Q: What does r2SCAN meta-GGA give for La5AgGa4 (space group P4/mmm)?
A: The ⟨q_Bader⟩(La) is 1.21 e, the ⟨q_Bader⟩(Ag) is -1.12 e and the ⟨q_Bader⟩(Ga) is -1.23 e.

Task: estimate the r2SCAN+rVV10 result for La6As2PSe3 (space group C2/m).
Answer: ⟨q_Bader⟩(La) 1.62 e, ⟨q_Bader⟩(As) -1.78 e, ⟨q_Bader⟩(P) -1.87 e and ⟨q_Bader⟩(Se) -1.44 e

Task: estimate the r2SCAN+U result for Ca3Fe2Hf2SiO12 (space group I4_1/acd).
Answer: ⟨q_Bader⟩(Ca) 1.62 e, ⟨q_Bader⟩(Fe) 1.82 e, ⟨q_Bader⟩(Hf) 2.72 e, ⟨q_Bader⟩(Si) 3.31 e and ⟨q_Bader⟩(O) -1.44 e

Q: What does r2SCAN meta-GGA give for SrSi (space group Pnma)?
A: The ⟨q_Bader⟩(Sr) is 1.28 e and the ⟨q_Bader⟩(Si) is -1.28 e.

Q: What does r2SCAN+rVV10 give for Cu3TeS (space group P2_1/m)?
A: The ⟨q_Bader⟩(Cu) is 0.37 e, the ⟨q_Bader⟩(Te) is -0.31 e and the ⟨q_Bader⟩(S) is -0.79 e.

Task: estimate the r2SCAN meta-GGA result for MgPd3Zn3 (space group R-3m).
Answer: ⟨q_Bader⟩(Mg) 1.58 e, ⟨q_Bader⟩(Pd) -0.85 e and ⟨q_Bader⟩(Zn) 0.33 e

Q: What does r2SCAN+U give for Mg3Cr3O8 (space group R-3m)?
A: The ⟨q_Bader⟩(Mg) is 1.75 e, the ⟨q_Bader⟩(Cr) is 1.93 e and the ⟨q_Bader⟩(O) is -1.38 e.

Q: What does r2SCAN+rVV10 give for AuNpI5 (space group C2/c)?
A: The ⟨q_Bader⟩(Au) is -0.06 e, the ⟨q_Bader⟩(Np) is 1.85 e and the ⟨q_Bader⟩(I) is -0.36 e.

Q: What does r2SCAN meta-GGA give for CuAg8 (space group C2/m)?
A: The ⟨q_Bader⟩(Cu) is 0.11 e and the ⟨q_Bader⟩(Ag) is -0.01 e.

Q: What does r2SCAN+rVV10 give for C12H8N4O9 (space group P-1)?
A: The ⟨q_Bader⟩(C) is 0.39 e, the ⟨q_Bader⟩(H) is 0.28 e, the ⟨q_Bader⟩(O) is -0.74 e and the ⟨q_Bader⟩(N) is -0.08 e.

Q: What does r2SCAN meta-GGA give for Zr3Ru4Al (space group Pmmm)?
A: The ⟨q_Bader⟩(Zr) is 1.57 e, the ⟨q_Bader⟩(Ru) is -1.57 e and the ⟨q_Bader⟩(Al) is 1.54 e.

Task: estimate the r2SCAN+U result for natrochalcite-type NaCo2Mo2O10H3.
Answer: ⟨q_Bader⟩(Na) 0.91 e, ⟨q_Bader⟩(Co) 1.46 e, ⟨q_Bader⟩(Mo) 2.75 e, ⟨q_Bader⟩(O) -1.12 e and ⟨q_Bader⟩(H) 0.64 e

Q: What does r2SCAN meta-GGA give for Mg2Au5Zn (space group Pbam)?
A: The ⟨q_Bader⟩(Mg) is 1.64 e, the ⟨q_Bader⟩(Au) is -0.77 e and the ⟨q_Bader⟩(Zn) is 0.56 e.

Q: What does r2SCAN meta-GGA give for Sc3Zr3MnTe2 (space group P-62m)?
A: The ⟨q_Bader⟩(Sc) is 1.32 e, the ⟨q_Bader⟩(Zr) is 0.60 e, the ⟨q_Bader⟩(Mn) is -2.28 e and the ⟨q_Bader⟩(Te) is -1.75 e.

Q: What does r2SCAN meta-GGA give for CaCu5Ga7 (space group Imm2)?
A: The ⟨q_Bader⟩(Ca) is 1.32 e, the ⟨q_Bader⟩(Cu) is -0.23 e and the ⟨q_Bader⟩(Ga) is -0.02 e.

Task: estimate the r2SCAN+rVV10 result for C12H12Cl6Cu2Zr (space group P2_1/m).
Answer: ⟨q_Bader⟩(Zr) 2.41 e, ⟨q_Bader⟩(Cu) 0.70 e, ⟨q_Bader⟩(C) -0.07 e, ⟨q_Bader⟩(H) 0.07 e and ⟨q_Bader⟩(Cl) -0.64 e

Q: What does r2SCAN meta-GGA give for Sr3Pd2Ga2 (space group Pbcm)?
A: The ⟨q_Bader⟩(Sr) is 1.28 e, the ⟨q_Bader⟩(Pd) is -1.20 e and the ⟨q_Bader⟩(Ga) is -0.73 e.

Task: estimate the r2SCAN meta-GGA result for La5Rh2Ga5 (space group C2/m).
Answer: ⟨q_Bader⟩(La) 1.27 e, ⟨q_Bader⟩(Rh) -1.24 e and ⟨q_Bader⟩(Ga) -0.78 e

Q: What does r2SCAN meta-GGA give for SrCaAg (space group Pnma)?
A: The ⟨q_Bader⟩(Sr) is 1.20 e, the ⟨q_Bader⟩(Ca) is 1.14 e and the ⟨q_Bader⟩(Ag) is -2.35 e.

Task: estimate the r2SCAN meta-GGA result for orthorhombic Sr2ScGaO5.
Answer: ⟨q_Bader⟩(Sr) 1.60 e, ⟨q_Bader⟩(Sc) 2.07 e, ⟨q_Bader⟩(Ga) 1.87 e and ⟨q_Bader⟩(O) -1.43 e

Q: What does r2SCAN meta-GGA give for ZrTiZn6 (space group P-6m2)?
A: The ⟨q_Bader⟩(Zr) is 1.34 e, the ⟨q_Bader⟩(Ti) is 1.27 e and the ⟨q_Bader⟩(Zn) is -0.44 e.

Q: What does r2SCAN meta-GGA give for Ca2Au3Al2 (space group Cmcm)?
A: The ⟨q_Bader⟩(Ca) is 1.43 e, the ⟨q_Bader⟩(Au) is -2.00 e and the ⟨q_Bader⟩(Al) is 1.58 e.

Task: estimate the r2SCAN meta-GGA result for Ca2MgSn (space group Fm-3m).
Answer: ⟨q_Bader⟩(Ca) 1.26 e, ⟨q_Bader⟩(Mg) -0.24 e and ⟨q_Bader⟩(Sn) -2.29 e

Q: What does r2SCAN+rVV10 give for Pr3Au3Bi4 (space group I-43d)?
A: The ⟨q_Bader⟩(Pr) is 1.61 e, the ⟨q_Bader⟩(Au) is -1.09 e and the ⟨q_Bader⟩(Bi) is -0.39 e.